DFT results

Q: What does PET-OMat-S (machine-learned potential) give for the neutral point defect Al(Sb) (next to 3 Al and 1 Sc) in AlScSb2 in R3m (28-atom cell, chemical potentials of the pure elements)?
A: The defect formation energy is 2.33 eV.

Task: estimate the vdW-DF-C09 result for a 2D slab of scandium chloride in R-3 (3 ML).
Answer: electron affinity 4.23 eV

Q: What does r2SCAN+rVV10 give for the point defect Cl(S) (site 1 of 3) in ordered SnS1.5Se0.5 in P3m1 (1 of 12 replaced)?
A: The calculated widest gap near the Fermi level is 0.727 eV and the calculated gap between filled and empty levels is 0.000 eV.

Q: What does PBE give for the (110) surface of chalcopyrite AgGaS2 in I-42d (8.2 Å film)?
A: The calculated band gap is 1.64 eV.
In the lab, bulk AgGaS2 (I-42d) shows a band gap of 2.62 eV (298 K).

Task: estimate the PBEsol result for Al7InP4As2Sb2 in Cm.
Answer: volume 23.7 Å³ per atom

Task: estimate the SCAN result for BaSrTi2O6 in Cm.
Answer: calculated widest gap near the Fermi level 2.514 eV and calculated gap between filled and empty levels 2.514 eV
In experiments on Ba0.5Sr0.5TiO3 (alloy, Pm-3m), the optical gap is 3.2 eV (film, spin-coated at 8000 rpm on Si, annealed at 850 C, Tauc plot from reflectance).

Q: What does rVV10 give for a 2D slab of graphite (carbon) in P63/mmc (layer count 1)?
A: The cleavage energy is 0.42 J/m².

Task: estimate the BLYP result for a C40 vanadium disilicide(0001) slab (6.3 Å thick film).
Answer: net moment 0.30 μB per atom

Task: estimate the optB88-vdW result for the (110) surface of ScAuGe in F-43m (4.4 Å film).
Answer: ionization potential 4.08 eV

Q: What does r²SCAN give for a MoW2Ge2Si4(010) slab in C2/m (6.9 Å thick film)?
A: The density of states within about 0.2 eV of the Fermi level is 0.659 states/eV per atom.

Task: estimate the RPBE result for Cd substituting for In in Cu2InAlO4 in R-3m (1 in 4).
Answer: calculated widest gap near the Fermi level 0.994 eV and calculated gap between filled and empty levels 0.000 eV

Task: estimate the PBEsol result for ordered HfSn0.5Ge0.5O4 in Immm.
Answer: volume 11.6 Å³ per atom

Task: estimate the PBE result for a slab model of the (110) surface of FeNi (slab thickness ca. 9 Å, Miller indices {100} in the underlying cubic lattice, Mn substitution at the outermost Fe positions).
Answer: work function 4.38 eV

Q: What does r²SCAN give for a NiPdGeSi(010) slab in Pmn21 (11.5 Å thick film)?
A: The density of states within about 0.2 eV of the Fermi level is 0.519 states/eV per atom.

Q: What does PBE give for Al2Ga2N3As in Pm?
A: The density of states within about 0.4 eV of the Fermi level is 0.061 states/eV per atom.

Q: What does r²SCAN give for the neutral point defect V(Al) in Pd3Al2 in I4/mmm (25 atoms per supercell)?
A: The mean outward shift of the defect site's first shell of neighbours is -0.032 Å and the largest shift of a host atom is 0.069 Å.